Computed values

crystal	symmetry	method	result
orthorhombic Na₂LiGaAs₂	Cmce	r2SCAN	r.m.s. amplitude of vibration of gallium parallel to the a axis at 298 K 0.094 Å; b-axis RMS displacement of Ga at 298 K 0.103 Å; Ga c-axis RMS displacement at 298 K 0.095 Å; r.m.s. amplitude of vibration of arsenic parallel to the a axis at 298 K 0.097 Å; b-axis RMS displacement of As at 298 K 0.099 Å; As c-axis RMS displacement at 298 K 0.097 Å
Bi4GeTe6S	P-3m1	r2SCAN+rVV10	S c-axis RMS displacement at 298 K 0.113 Å; rms thermal displacement of S atoms normal to the c axis at 298 K 0.117 Å
rhombohedral K₃VBr₆	R3̄c	r2SCAN+U+rVV10	K c-axis RMS displacement at 298 K 0.195 Å; rms thermal displacement of K atoms normal to the c axis at 298 K 0.167 Å; V c-axis RMS displacement at 298 K 0.139 Å; rms thermal displacement of V atoms normal to the c axis at 298 K 0.118 Å; Br c-axis RMS displacement at 298 K 0.168 Å; rms thermal displacement of Br atoms normal to the c axis at 298 K 0.153 Å
SnIrSe	P21/c	r2SCAN	r.m.s. amplitude of vibration of tin parallel to the a axis at 298 K 0.068 Å; b-axis RMS displacement of Sn at 298 K 0.066 Å; Sn c-axis RMS displacement at 298 K 0.068 Å; r.m.s. amplitude of vibration of iridium parallel to the a axis at 298 K 0.057 Å; b-axis RMS displacement of Ir at 298 K 0.057 Å; Ir c-axis RMS displacement at 298 K 0.058 Å
NaLi2PO4	Pnma	r2SCAN	r.m.s. amplitude of vibration of phosphorus parallel to the a axis at 298 K 0.078 Å; b-axis RMS displacement of P at 298 K 0.067 Å; P c-axis RMS displacement at 298 K 0.074 Å; r.m.s. amplitude of vibration of oxygen parallel to the a axis at 298 K 0.101 Å; b-axis RMS displacement of O at 298 K 0.087 Å; O c-axis RMS displacement at 298 K 0.097 Å
tetragonal GdBi₂O₄Cl	P4/mmm	r2SCAN	Gd c-axis RMS displacement at 298 K 0.088 Å; rms thermal displacement of Gd atoms normal to the c axis at 298 K 0.070 Å; Bi c-axis RMS displacement at 298 K 0.077 Å; rms thermal displacement of Bi atoms normal to the c axis at 298 K 0.075 Å; O c-axis RMS displacement at 298 K 0.095 Å; rms thermal displacement of O atoms normal to the c axis at 298 K 0.080 Å
tetragonal YBi₂O₄Cl	P4/mmm	r2SCAN	Y c-axis RMS displacement at 298 K 0.088 Å; rms thermal displacement of Y atoms normal to the c axis at 298 K 0.070 Å; Bi c-axis RMS displacement at 298 K 0.077 Å; rms thermal displacement of Bi atoms normal to the c axis at 298 K 0.074 Å; O c-axis RMS displacement at 298 K 0.095 Å; rms thermal displacement of O atoms normal to the c axis at 298 K 0.079 Å
perovskite SrHfS₃	-	r2SCAN	r.m.s. amplitude of vibration of sulfur parallel to the a axis at 298 K 0.095 Å; b-axis RMS displacement of S at 298 K 0.096 Å; S c-axis RMS displacement at 298 K 0.098 Å